First-principles data

PET-OMAD-S+D3(BJ) (machine-learned potential) run on HfSnSe4 (hafnium tin selenide), sheet (remark: doubtful: the cell and its end members may not have kept one structure) finished: mixing energy relative to isostructural SnSe2 and HfSe2 sheets = 38.45 meV/atom
PET-OMAD-S+D3(BJ) (machine-learned potential) run on Hf3SnSe8 (hafnium tin selenide), sheet (remark: doubtful: the cell and its end members may not have kept one structure) finished: mixing energy relative to isostructural SnSe2 and HfSe2 sheets = 30.43 meV/atom